compound & symmetry & case & functional & remark & density of states within about 0.2 eV of the Fermi level [states/eV per atom] \\
\hline
MgYPdAg & F-43m & (110) surface, 16.8 Å film & hybrid DFT (HSE06) & - & 0.546 \\
Rh2Au3Zn4 & P-3m1 & (10-10) surface, 7.4 Å film & vdW-DF3-opt1 & doubtful & 0.421 \\
SnCo$_{3}$Nb$_{2}$ & - & (10-10) film, about 9 Å thick, orientation given in the ordered crystal's axes, with rhodium in place of the outermost cobalt & DFT-PBEsol & - & 1.321 \\
NbMo2Se6 & Cm & - & DFT (LDA) & - & 0.415 \\